HSE06@PBE gives the (010) face of GeSi$_{5}$ (Imm2) (H-terminated 17.4 Å slab) a VBM depth below vacuum of 4.88 eV. DFT-PBEsol predicts that the (001) face of orthorhombic gadolinium scandate (10.9 Å thick) has a VBM depth below vacuum of 5.58 eV. PBE+D3(BJ) gives a sheet of 3R-ZrCl2 (R3m) (3 layers) a VBM depth below vacuum of 3.95 eV. r2SCAN+rVV10 predicts that a sheet of Hf$_{3}$ZrS$_{4}$Se$_{4}$ (P3m1) (2L) (remark: doubtful) has a VBM depth below vacuum of 5.98 eV. DFT-PBE gives a (11-20) film of bismuth antimonide (BiSb) (ca. 9 Å thick) a VBM depth below vacuum of 4.37 eV. rSCAN gives the (11-20) surface of Si2GeSn (R3m) (8.2 Å film, hydrogen-capped) a VBM depth below vacuum of 4.77 eV. PBE0@PBE predicts that the (110) face of sodium carbide (NaC) (I4$_{1}$/acd) (4.7 Å thick) has a VBM depth below vacuum of 5.97 eV. DFT-PBEsol gives the (010) surface of Ge2BiSbTe5 (Cm) (12.1 Å film) a VBM depth below vacuum of 4.59 eV. PBE+D3(BJ) gives a sheet of MoSSe (P-3m1) (3L) (remark: doubtful) a VBM depth below vacuum of 5.31 eV. vdW-DF-cx gives a sheet of YLuCl6 (C2) (4 layers) a VBM depth below vacuum of 7.95 eV. DFT-PBE gives the (11-20) face of YInP$_{2}$ (R-3m) (8.0 Å thick) a VBM depth below vacuum of 4.22 eV. DFT-PBEsol gives the (001) face of germanium (Ge) (Cmcm) (H-terminated 19.8 Å slab) a VBM depth below vacuum of 4.17 eV.